Computed values

| compound | symmetry | case | functional | formation energy E_f [eV] |
|---|---|---|---|---|
| BaRu2Sb2 | I4/mmm | neutral vacancy on the ruthenium sublattice, Ru-rich limit | r2SCAN | 0.16 |
| Hf3SiC2 | P63/mmc | neutral Si vacancy, Si-rich | r2SCAN | 1.88 |
| Cu6Zn3Sn3Se4S8 | Cm | neutral Se vacancy, Se-rich | HSE06 | 1.68 |
| GaO4Ru | Cmmm | neutral vacancy on the oxygen sublattice, O-rich limit | r2SCAN | 2.14 |
| spinel HgIn2S4 | - | neutral vacancy on the indium sublattice, In-rich limit | r2SCAN | 4.36 |
| N5OTi6 | C2/m | neutral vacancy on the nitrogen sublattice, N-rich limit | r2SCAN | 3.22 |
| Ag2CdSSnTe3 | Cm | neutral vacancy on the sulfur sublattice, S-rich limit | r2SCAN+rVV10 | 1.74 |
| GeNa2Se3 | P21/c | neutral vacancy on the selenium sublattice, Se-rich limit | r2SCAN+rVV10 | 1.42 |